Computed values

At the r2SCAN level, L21 Fe2TiSi shows a fraction of the positive contribution to thermal expansion canceled by modes with negative Grüneisen parameters at room temperature (r2SCAN) of 0.00 % and an αV/3 at room temperature (r2SCAN, full QHA) of 6.7 ×10⁻⁶ K⁻¹.

At the r2SCAN level, cubic Co24 Fe5 (space group I-43m) shows a fraction of the positive contribution to thermal expansion canceled by modes with negative Grüneisen parameters at room temperature (r2SCAN) of 0.00 % and an αV/3 at room temperature (r2SCAN, full QHA) of 12.5 ×10⁻⁶ K⁻¹.

According to r2SCAN, YCoNi (space group Imma) has a fraction of the positive contribution to thermal expansion canceled by modes with negative Grüneisen parameters at room temperature (r2SCAN) of 0.00 %, an αV/3 at room temperature (r2SCAN, full QHA) of 13.7 ×10⁻⁶ K⁻¹ and a thermal stress coefficient on Si (CTE from r2SCAN) of 1.52 MPa/K.

At the r2SCAN level, monoclinic Ca3 Mo1 O6 (space group P21/c) shows a fraction of the positive contribution to thermal expansion canceled by modes with negative Grüneisen parameters at room temperature (r2SCAN) of 1 % and an αV/3 at room temperature (r2SCAN, full QHA) of 10.1 ×10⁻⁶ K⁻¹.

At the r2SCAN level, monoclinic Fe1 Mn1 Si2 (space group P21) shows a fraction of the positive contribution to thermal expansion canceled by modes with negative Grüneisen parameters at room temperature (r2SCAN) of 0.00 % and an αV/3 at room temperature (r2SCAN, full QHA) of 11.6 ×10⁻⁶ K⁻¹.

At the r2SCAN level, cubic Cr4 Se8 Sn1 (space group F-43m) shows a fraction of the positive contribution to thermal expansion canceled by modes with negative Grüneisen parameters at room temperature (r2SCAN) of 0.00 % and an αV/3 at room temperature (r2SCAN, full QHA) of 10.6 ×10⁻⁶ K⁻¹.

At the r2SCAN level, rhombohedral Mg1 Se1 Te1 Zn1 (space group R3m) shows a fraction of the positive contribution to thermal expansion canceled by modes with negative Grüneisen parameters at room temperature (r2SCAN) of 23 %, an αV/3 at room temperature (r2SCAN, full QHA) of 7.6 ×10⁻⁶ K⁻¹ and a r2SCAN-calculated strength of the thermoelastic relaxation at room temperature of 4.91 parts per thousand.